Calculations on the reaction Hf(NMe2)4 → C8H23HfN4* + H* (by C-H scission; Hf(NMe2)4 = tetrakis(dimethylamido)hafnium) at a full inhibitor layer of diethyl disulfide (bound by Et2S2 → 2 C2H5S*; 2.7 per nm²), less one molecule per cell, on W(110) (clean surface) (1.48 nm² surface unit cell, gas-phase pressure of 10 Pa) with transition-state theory on optB88-vdW//r2SCAN+rVV10 (remark: not checked against measurements; an unconfirmed saddle; with estimated vibrations) yield an Arrhenius activation energy E$_a$ with the adsorbed state as initial state, T = 250 °C of 0.58 eV, a log k (base 10, k in s⁻¹) for the surface reaction from the adsorbed state at 250 °C of 3.0, a log10 of the backward rate constant (s⁻¹) at 250 °C of 2.9 and a log10 of the reactive uptake coefficient at 250 °C of -6.3.
Calculations on the reaction F* + MoCl5 → Cl* + MoFCl4 on TiN(111), with a full layer of F in the places of the next N (0.93 nm² cell, gas at 10 Pa) with transition-state theory on rev-vdW-DF2//r2SCAN+rVV10 (remark: this method missed its lab check on sticking probabilities; an approximate top, which may be no true saddle; with estimated vibrations) yield a log10 of the net rate per site in s⁻¹ at 150 °C, ignoring competing reactions of -10.0, a log10 of the net rate per site in s⁻¹ at 250 °C, ignoring competing reactions of -8.4, a log10 of the net rate per site in s⁻¹ at 350 °C, ignoring competing reactions of -7.2 and a log10 of the net rate per site in s⁻¹ at 450 °C, ignoring competing reactions of -6.3.
Calculations on the reaction Si-H* + Ru(acac)2(CO)2 → Si-Ru(acac)(CO)2* + Hacac (Ru(acac)2(CO)2 = bis(acetylacetonato)dicarbonylruthenium) on Si(100)-(2×1), with one H on each dimer atom (2.36 nm² cell) with rev-vdW-DF2//r2SCAN+rVV10 (remark: r2SCAN+rVV10 missed its lab check on barriers; the saddle may be that of another motion) yield an activation barrier relative to the adsorbed state of 1.48 eV and an apparent barrier (transition state vs. separated reactants) of 0.94 eV.
With transition-state theory on r2SCAN+rVV10, we obtain for tris(methylcyclopentadienyl)yttrium adsorbed on a-Si$_3$N$_4$ with 4.3 NH$_2$/nm² and 4.3 NH/nm² (simulation cell cross-section 1.16 nm²) (remark: not checked against measurements; one patch of a glass that a learned potential made; the reference surface relaxed to a lower form; the slab has a lower form) an Arrhenius activation energy E$_a$,des for desorption of the intact molecule, T = 250 °C of 1.35 eV, a log₁₀ of the Arrhenius prefactor for desorption of the intact molecule, in s⁻¹, at 250 °C of 19.4, a log10 of the molecular desorption rate constant in s⁻¹ at 150 °C of 3.3, a log10 of the molecular desorption rate constant in s⁻¹ at 250 °C of 6.4, a log10 of the molecular desorption rate constant in s⁻¹ at 350 °C of 8.5 and a log10 of the molecular desorption rate constant in s⁻¹ at 450 °C of 10.0.
With transition-state theory on r2SCAN+rVV10, we obtain for the reaction C5H4N* + H2 → pyridine + H* at a full inhibitor layer of pyridine (bound by pyridine → C5H4N* + H*; 3.8 per nm²) on bare C54-TiSi2(001) (1.57 nm² cell, gas at 10 Pa) (remark: this method missed its lab check on layers' densities and losses; a higher saddle may lie on the way; may be too slow, as its settled product isn't used; other bonds change too; the loss may only thin the layer; the slab has a lower form) a log10 of the net rate per site in s⁻¹ at 150 °C, ignoring competing reactions of -14.6, a log10 of the net rate per site in s⁻¹ at 250 °C, ignoring competing reactions of -10.4, a log10 of the net rate per site in s⁻¹ at 350 °C, ignoring competing reactions of -7.9 and a log10 of the net rate per site in s⁻¹ at 450 °C, ignoring competing reactions of -6.3.
Calculations on the reaction O-H* + HfCl4 → O-HfCl3* + HCl at a full inhibitor layer of 1,2-ethanedithiol (bound by ethanedithiol + OH* → C2H5S2* + H2O; 3.3 per nm²), less one molecule per cell, on a-HfO$_2$ with an OH site density of 6.7 sites/nm² (1.19 nm² surface unit cell, gas-phase pressure of 10 Pa) with transition-state theory on ωB97M-V//r2SCAN+rVV10 (remark: not checked against measurements; an unconfirmed saddle; one patch of a glass that a learned potential made; with estimated vibrations) yield a log10 of the net rate per site in s⁻¹ at 150 °C, ignoring competing reactions of -0.3, a log10 of the net rate per site in s⁻¹ at 250 °C, ignoring competing reactions of 2.3 and a log10 of the net rate per site in s⁻¹ at 350 °C, ignoring competing reactions of 3.0.
With transition-state theory on r2SCAN+rVV10, we obtain for tricarbonyl(trimethylenemethane)ruthenium adsorbed on a full inhibitor layer of butanethiol (bound by BuSH → C4H9S* + H*; 4.4 per nm²) on bare NiSi(010), in the setting Pnma, whose b is the shortest axis (1.13 nm² cell) (remark: not checked against measurements; the slab has a lower form; with estimated vibrations) an Arrhenius activation energy E$_a$,des for desorption of the intact molecule, T = 250 °C of 0.47 eV, a log₁₀ of the Arrhenius prefactor for desorption of the intact molecule, in s⁻¹, at 250 °C of 17.6, a log10 of the molecular desorption rate constant in s⁻¹ at 150 °C of 11.9 and a log10 of the molecular desorption rate constant in s⁻¹ at 250 °C of 13.0.
With transition-state theory on rev-vdW-DF2//r2SCAN+rVV10, we obtain for AlCl3 adsorbed on a full inhibitor layer of (dimethylamino)trimethylsilane (bound by SiMe3(NMe2) → SiC5H14N* + ½ H2; 2.0 per nm²), less one molecule per cell, on Mo(110) (clean surface) (1.54 nm² surface unit cell, gas-phase pressure of 10 Pa) (remark: not checked against measurements; with estimated vibrations) a log10 of the equilibrium fractional coverage of the molecular (non-dissociated) precursor state at 250 °C, ignoring its reactions of 0.0.
Calculations on bis(ethylcyclopentadienyl)ruthenium adsorbed on a full inhibitor layer of butylphosphonic acid (bound by BuPO3H2 → PC4H10O3* + ½ H2; 5.4 per nm²), less one molecule per cell, on Cu(111) (clean surface) (1.48 nm² surface unit cell, gas-phase pressure of 10 Pa) with transition-state theory on optB88-vdW//r2SCAN+rVV10 (remark: not checked against measurements; the reference layer relaxed to a lower form; with estimated vibrations) yield a log10 of the equilibrium fractional coverage of the molecular (non-dissociated) precursor state at 250 °C, ignoring its reactions of -8.0.
Calculations on the reaction [C5H14NSi]* + Hf(NMe2)4 → NMe2* + [C5H14NSi]Hf(NMe2)3* (Hf(NMe2)4 = tetrakis(dimethylamido)hafnium) at a full inhibitor layer of (dimethylamino)trimethylsilane (bound by SiMe3(NMe2) → SiC5H14N* + ½ H2; 1.9 per nm²) on clean c-TaN(100), distorted (1.54 nm² surface unit cell, gas-phase pressure of 10 Pa) with transition-state theory on optB88-vdW//r2SCAN+rVV10 (remark: not checked against measurements; an upper limit; from a constrained structure, not a true saddle; its electronic state is in doubt; the ideal slab's distortion is peculiar to this cell; the true top may be higher; with estimated vibrations) yield a log k (base 10, k in s⁻¹) for the surface reaction from the adsorbed state at 250 °C of -20.0.
With rev-vdW-DF2//r2SCAN+rVV10, we obtain for dicobalt hexacarbonyl tert-butylacetylene adsorbed on a full inhibitor layer of aniline (bound by aniline → C6H6N* + ½ H2; 1.9 per nm²) on Ru(0001) (clean surface) (simulation cell cross-section 1.57 nm²) (remark: not checked against measurements) an energy of molecular adsorption, with negative values meaning bound of -0.96 eV.
Calculations on the reaction O-H* + RuCpEt(CO)2 → O-RuEt(CO)2* + CpH (RuCpEt(CO)2 = dicarbonyl(cyclopentadienyl)(ethyl)ruthenium) at a full inhibitor layer of acetic acid (bound by AcOH + OH* → C2H3O2* + H2O; 3.4 per nm²) on a-SiO$_2$ with an OH site density of 4.1 sites/nm² (1.45 nm² surface unit cell, gas-phase pressure of 10 Pa) with transition-state theory on r2SCAN+rVV10 (remark: not checked against measurements; one patch of a glass that a learned potential made; the slab has a lower form; with estimated vibrations) yield a log10 of the net rate per site in s⁻¹ at 150 °C, ignoring competing reactions of -21.5, a log10 of the net rate per site in s⁻¹ at 250 °C, ignoring competing reactions of -17.8 and a log10 of the net rate per site in s⁻¹ at 350 °C, ignoring competing reactions of -15.2.
With transition-state theory on r2SCAN+rVV10, we obtain for the reaction MoOCl4 → MoCl4* + O* on clean TiC(100) surface (1.21 nm² surface unit cell, gas-phase pressure of 10 Pa) (remark: this method missed its lab check on sticking probabilities; with estimated vibrations) a log10 of the prefactor of the reaction from the adsorbed state in s⁻¹ at 250 °C of 12.9 and a log k (base 10, k in s⁻¹) for the surface reaction from the adsorbed state at 250 °C of -4.1.
Calculations on H2 adsorbed on Cu$_2$O(100) with 5.6 bridging OH per nm² (a model of copper's native oxide), carrying the product of O-H* + MoO$_2$Br$_2$ → O-MoO$_2$Br* + HBr (simulation cell cross-section 1.43 nm²) with transition-state theory on rev-vdW-DF2//r2SCAN+rVV10 (remark: not checked against measurements) yield an Arrhenius activation energy E$_a$,des for desorption of the intact molecule, T = 250 °C of 0.01 eV, a log10 of the molecular desorption rate constant in s⁻¹ at 150 °C of 12.2, a log10 of the molecular desorption rate constant in s⁻¹ at 250 °C of 12.2, a log10 of the molecular desorption rate constant in s⁻¹ at 350 °C of 12.3 and a log10 of the molecular desorption rate constant in s⁻¹ at 450 °C of 12.2.
Calculations on the reaction Ru(EtCp)* + H2 → RuH* + EtCpH on amorphous Al$_2$O$_3$ surface with an OH density of 7.2 nm⁻² and chemisorbed O-Ru(EtCp)* formed when Ru(EtCp)(NC4H4) reacts at O-H* and releases pyrrole (simulation cell cross-section 1.11 nm²) with r2SCAN+rVV10 (remark: not checked against measurements; one patch of a glass that a learned potential made; the precursor's own reaction is doubtful; the reference surface relaxed to a lower form; the slab has a lower form) yield an energy of the separated products relative to the separated reactants of 3.81 eV and a net reaction energy with reactants and products at infinite separation and the surface annealed of 3.06 eV.
With r2SCAN+rVV10, we obtain for the reaction MoOCl3* + H2 → MoHOCl2* + HCl on O-MoOCl$_3$*-bearing amorphous Ta$_2$O$_5$ surface with 4.7 OH per nm², made by O-H* + MoOCl$_4$ → O-MoOCl$_3$* + HCl (simulation cell cross-section 1.27 nm²) (remark: not checked against measurements; a lower path may exist; one patch of a glass that a learned potential made; the precursor's own reaction is doubtful; the slab has a lower form) an activation barrier relative to the adsorbed state of 0.99 eV and an apparent barrier (transition state vs. separated reactants) of 0.91 eV.
With optB88-vdW//r2SCAN+rVV10, we obtain for the reaction O-H* + HfCl4 → O-HfCl3* + HCl at a full inhibitor layer of butylphosphonic acid (bound by BuPO3H2 → PC4H10O3* + H*; 2.8 per nm²), less one molecule per cell, on wz-CoO(0001) with 5.7 bridging OH nm⁻², as a model of the native oxide on cobalt (simulation cell cross-section 1.40 nm²) (remark: not checked against measurements; from a constrained structure, not a true saddle; this method nearly closes the oxide's gap) an apparent barrier (transition state vs. separated reactants) of -1.59 eV, an activation barrier relative to the adsorbed state of 1.40 eV and a change in transition-state energy due to the inhibitor (inhibited − uninhibited, most favorable site on each) of 0.68 eV.